First-principles data

formula & space group & system & method & remark & result \\
\hline
breithauptite (nickel antimonide) & P6$_3$/mmc & uniaxial strain ε = +3% along [0001] & WC & - & average DOS within approximately ±0.2 eV of the Fermi level 0.473 states/eV per atom; ⟨v$_F$⟩ 6.507 10⁵ m/s \\
A15 Ti3Ir & Pm-3n & - & WC & - & average DOS within approximately ±0.2 eV of the Fermi level 1.353 states/eV per atom \\
B2 RuSc & - & (001) biaxial strain, ε = +0.5% & r²SCAN & - & average DOS within approximately ±0.2 eV of the Fermi level 0.802 states/eV per atom; ⟨v$_F$⟩ 5.842 10⁵ m/s; isotropically averaged Drude plasma energy 7.549 eV; basal-plane Drude plasma energy ħω_p 7.526 eV; intraband plasma energy for polarisation parallel to the c axis 7.595 eV; bulk resistivity × MFP, directional mean 6.561 10⁻¹⁶ Ω m² \\
tetragonal lanthanum dicarbide & I4/mmm & - & r²SCAN & - & average DOS within approximately ±0.2 eV of the Fermi level 0.322 states/eV per atom; ⟨v$_F$⟩ 7.549 10⁵ m/s \\
AsGaLi & P6$_3$/mmc & - & WC & doubtful & average DOS within approximately ±0.2 eV of the Fermi level 0.186 states/eV per atom \\
lead (Pb) & Fm$\bar{3}$m & - & DFT-LDA & - & average DOS within approximately ±0.2 eV of the Fermi level 0.494 states/eV per atom; ⟨v$_F$⟩ 14.15 10⁵ m/s \\
AgCuSn$_2$ & P$\bar{3}$m1 & - & GGA-PBEsol & - & average DOS within approximately ±0.2 eV of the Fermi level 0.337 states/eV per atom; ⟨v$_F$⟩ 10.71 10⁵ m/s; G$_H$ 29.95 GPa; Hill Young's modulus E$_H$ 80.11 GPa; C$_{11}$ 115.4 GPa; C$_{12}$ 73.25 GPa \\
AuGeLa & P6$_3$mc & uniaxial strain ε = -0.8% along [0001] & revPBE & doubtful & average DOS within approximately ±0.2 eV of the Fermi level 0.229 states/eV per atom \\
boron phosphide (BP) & P$\bar{6}$m2 & - & r²SCAN & - & average DOS within approximately ±0.2 eV of the Fermi level 0.281 states/eV per atom; ⟨v$_F$⟩ 15.23 10⁵ m/s; ΔE relative to the ZB phase 1482 meV/atom \\
AuGeZn$_2$ & F$\bar{4}$3m & - & r²SCAN & - & average DOS within approximately ±0.2 eV of the Fermi level 0.450 states/eV per atom; ⟨v$_F$⟩ 9.991 10⁵ m/s \\
C$_6$Y & Pm$\bar{3}$m & - & r²SCAN & - & average DOS within approximately ±0.2 eV of the Fermi level 0.289 states/eV per atom \\
hcp Cd & P63/mmc & - & GGA-PBE & - & average DOS within approximately ±0.2 eV of the Fermi level 0.299 states/eV per atom; ⟨v$_F$⟩ 11.90 10⁵ m/s \\